DFT results

1. Al1 N1, calcium-zinc pair (CaAl–ZnAl), charge +1, spin 3/2, about Cs symmetry, nucleus: Al with 4 N at 1.86 to 1.90 Å, 1.9 Å from the atom with the most spin, mean of 2 alike, the higher in isotropic coupling's size of 2 such: DD-PBE0 on HSE06 geometries (remark: a state with opposed spins is lower; the ground state is unsure; the isotropic part lacks core polarization) isotropic ²⁷Al HFCC -9.30 MHz, b(²⁷Al) = (A∥ − A_iso)/2 0.30 MHz